With r2SCAN+rVV10, we obtain for the band of the O-H stretch of hydrogen-bonded OH bonded to Si (one mode per cell) at the reacting site before the step O-Ru(C5H5)* + H2O + H2O → O-Ru(OH)* + CpH + H2O (earlier: RuCp2 binds at O-H and loses Cp as CpH) on α-cristobalite SiO2(101) surface with 4.9 single silanol groups per nm² (1.6 nm² surface cell) (remark: such values missed their lab check in r2SCAN+rVV10) a harmonic wavenumber of 3530 cm-1 and a harmonic wavenumber with D in place of H of 2574 cm-1.
With GGA-PBEsol, we obtain for the band of the symmetric C-H stretch of CH2 bonded to C and Ga (one mode per cell) at the reacting site after the step O-H* + GaEt3 → O-GaEt2* + C2H6 on hydroxylated monoclinic HfO2(-111), with 2.3 terminal OH and 2.3 bridging OH per nm² (1.3 nm² cell) (remark: such values missed their lab check in r2SCAN+rVV10; the product may have lower forms) a harmonic wavenumber of 2942 cm-1.
With rev-vdW-DF2, we obtain for the band of the umbrella of CH3 bonded to C (mixed with the C-C stretch of CH2 bonded to C and Ru; scissor of CH2 bonded to C and Ru; the lower in wavenumber of 2 such; one mode per cell) at the reacting site after the step Ru(dmbd)(CO)3 → Ru(dmbd)(CO)2* + CO* (dmbd = 2,3-dimethylbutadiene) on clean Mo(110) (1.1 nm² surface cell) (remark: such values missed their lab check in r2SCAN+rVV10; the product may have lower forms) a harmonic wavenumber of 1321 cm-1.
Calculations on Al_Ge–N_O in hexagonal germanium dioxide (charge +1, C1 symmetry, local vibrational mode: the 3rd highest of 5 found about its light atoms, in a phonon gap) with PBEsol at r2SCAN's lattice (remark: its lab check passed, but had no case like this) yield a harmonic wavenumber of 405 cm-1.
Calculations on N_S–H_i in 2H-tungsten disulfide [#194] (2H polytype, at the measured lattice, charge 0, C3v symmetry, local vibrational mode: the 3rd highest of 4) with GGA-PBEsol yield a harmonic wavenumber of 613 cm-1.
With r2SCAN+rVV10, we obtain for the band of the O-H stretch of weakly hydrogen-bonded OH bonded to Ga and In (one mode per cell) at the reacting site after the step O-H* + O-Si(SiCl3)Cl2* → (O)2Si(SiCl3)Cl* + HCl (earlier: Si2Cl6 binds at O-H and loses Cl as HCl; SiCl3 = trichlorosilyl) on amorphous InGaZnO4 surface carrying 6.9 × 10¹⁴ OH/cm² (1.2 nm² surface cell) (remark: such values missed their lab check in r2SCAN+rVV10; one small patch, and a learned potential made the glass; the product may have lower forms) a harmonic wavenumber of 3715 cm-1 and a harmonic wavenumber with D in place of H of 2704 cm-1.
With rev-vdW-DF2, we obtain for the band of the umbrella of CH3 bonded to C (2 modes per cell) at the reacting site after the step ZnEt* → Zn* + Et* (earlier: ZnEt2 dissociates at its bond to Et) on bare Ru(0001) (1.0 nm² cell) (remark: such values missed their lab check in r2SCAN+rVV10; the product may have lower forms) a harmonic wavenumber (intensity-weighted mean) of 1337 cm-1.
Calculations on the band of the symmetric N-H stretch of weakly hydrogen-bonded NH2 bonded to Si (3 modes per cell) at the reacting site before the step N-H* + Ru(EtCp)(dmpd) → N-Ru(EtCp)* + Hdmpd (dmpd = 2,4-dimethylpentadienyl) on (0001) surface of β-Si3N4 bearing 6.0 NH2 and 6.0 NH per square nanometer (1.5 nm² surface cell) with GGA-PBEsol (remark: such values missed their lab check in r2SCAN+rVV10) yield a harmonic wavenumber (intensity-weighted mean) of 3366 cm-1.
Calculations on a gain peak (mostly the Ge-H stretch of GeH2 bonded to Ge) in the infrared difference spectrum (after less before, reacting groups only, field normal to the surface, 20 cm-1 line width) of the step Ge2H6(g) → Ge2H5* + H* (at the two atoms of one dimer (bare Si and bare Ge)) on clean Si(001)-(2×1) surface (2.4 nm² surface cell) with r2SCAN+rVV10 (remark: the product may have lower forms) yield a harmonic wavenumber of 2068 cm-1.
With r2SCAN+rVV10, we obtain for a gain peak (mostly the antisymmetric C-H stretch of CH3 bonded to Pt; the higher in wavenumber of 2 such) in the infrared difference spectrum (after less before, reacting groups only, field normal to the surface, 20 cm-1 line width) of the step Pt(MeCp)Me3 → C9H15Pt* + H* (Pt(MeCp)Me3 dissociates at a C-H bond of the ring's methyl) on Ir(111) covered by a quarter monolayer of fcc-hollow O in a (2×2) structure (1.0 nm² surface cell) (remark: such values missed their lab check in r2SCAN+rVV10; the product may have lower forms) a harmonic wavenumber of 3114 cm-1.
With RPBE at r2SCAN's lattice, we obtain for B_Si–C_Si in 3C-silicon carbide (3C polytype, charge +1, Cs symmetry, local vibrational mode: the 3rd highest of 6, mostly of atoms other than the defect's C and B, in a phonon gap) (remark: its lab check passed, but had no case like this; the structure may be metastable in r2SCAN) a harmonic wavenumber of 690 cm-1.
Calculations on Ga_As–N_As in GaAs (gallium arsenide) (charge 0, Cs symmetry, local vibrational mode: the 3rd highest of 3) with RPBE at r2SCAN's lattice (remark: the ground state's spin is unsure; another spin is lower in r2SCAN) yield a harmonic wavenumber (64-site cell, one k-point) of 434 cm-1.
With rev-vdW-DF2, we obtain for the band of the antisymmetric deformation of CH3 bonded to N (mixed with the umbrella of CH3 bonded to N; 17 modes per cell) at the reacting site after the step Hf(NMe2)4 → Hf(NMe2)3* + NMe2* on GaN(10-10) (bare) (1.0 nm² surface cell) (remark: the product may have lower forms) a harmonic wavenumber (intensity-weighted mean) of 1428 cm-1.